orthorhombic Si2N2O, diffusion of interstitial sulfur, neutral charge state | DFT (r2SCAN) | migration energy (E_m) parallel to [0 0 1] 0.55 eV | three-dimensional diffusion barrier (upper limit) 3.20 eV